With PBEsol, we obtain for monoclinic In2Ga3N5 in C2, monoclinic (-1% uniaxial deformation along [010]) (remark: doubtful) a mean transverse strain of 0.376 %.
With PBE, we obtain for trigonal MnNbAs2 in P-3m1, trigonal (remark: doubtful: it relaxed to a cell whose proportions differ from the given one's by over 8%) a density of states within about 0.2 eV of the Fermi level of 0.596 states/eV per atom, a mean Fermi velocity of 3.377 10⁵ m/s, a spin polarisation near the Fermi level of -34.86 % and a largest spin moment on one atom of 3.546 μB.